Computed values

crystal; space group; functional; result
ordered ScTaAl₁.₅Ga₀.₅Si₂; #5; GGA-PBE; "lattice constant a 9.108 Å; lattice constant b 8.620 Å; lattice constant c 5.074 Å; density 5.961 g/cm³; mean distance to the nearest neighbour 2.678 Å; β of the conventional cell 91.32 °"
MoTaSe₄; #187; rev-vdW-DF2; "lattice constant a 3.377 Å; lattice constant c 12.93 Å; density 7.705 g/cm³; mean distance to the nearest neighbour 2.573 Å; shortest distance from Se to its first shell of neighbours 2.555 Å; longest distance from Se to its first shell of neighbours 2.592 Å"